## trigonal gallium yttrium nitride (GaYN<sub>2</sub>) (P3m1)
DFT (PBE) results
Hill shear modulus: 37.60 GPa
Hill-averaged Young's modulus: 102.0 GPa
elastic constant C<sub>11</sub>: 174.8 GPa
elastic constant C<sub>12</sub>: 82.81 GPa
elastic constant C<sub>13</sub>: 94.74 GPa

## IrPt2Ni5Si8 (Pm), -2.4% biaxial strain in the (001) plane
DFT (PBEsol) results
lattice constant a: 7.606 angstrom
lattice parameter b: 3.329 angstrom
c: 7.932 angstrom
density: 9.131 g/cm3
average nearest-neighbor distance: 2.282 angstrom
shortest center-to-vertex distance in the Ni coordination polyhedron: 2.227 angstrom

## Sr2ZrGeS6 (P-3m1)
SevenNet-0 (machine-learned potential) results
elastic constant C<sub>11</sub>: 66.52 GPa
elastic constant C<sub>12</sub>: 33.57 GPa
elastic constant C<sub>13</sub>: 15.25 GPa
elastic constant C<sub>33</sub>: 86.59 GPa
elastic constant C<sub>44</sub>: -20.89 GPa

## orthorhombic scandium lead bismuth oxide (ScPb<sub>2</sub>BiO<sub>6</sub>) (Imm2)
DFT (PBE) results
lattice constant a: 5.932 angstrom
lattice parameter b: 8.355 angstrom
c: 6.084 angstrom
density: 8.419 g/cm3
average nearest-neighbor distance: 2.126 angstrom